A surface Cu atom (bonded to 9 Cu, and to Si of the adsorbate; level with the adsorbate-free surface's top heavy atom; one of 2 alike) beside the adsorbed product of the step SiH2Cl* → SiH2* + Cl* (earlier: SiH2Cl2 dissociates at its bond to Cl) on clean Cu(111) (coverage 1.14 × 10¹⁴ cm⁻²) was studied in r2SCAN ΔSCF on r2SCAN+rVV10 geometries (remark: its lab check passed, but had no case like this; the product may have lower forms), where its Cu 2p3/2 core-level binding energy (CLBE, Fermi-level reference, aligned to one measured peak) equals 932.99 eV, its Cu 2p3/2 relative binding energy (substrate line set to zero) equals 0.18 eV, its initial-state contribution to the Cu 2p3/2 core-level shift relative to the substrate peak equals 0.24 eV and its final-state component of the Cu 2p3/2 CLS (referenced to the substrate line) equals -0.06 eV.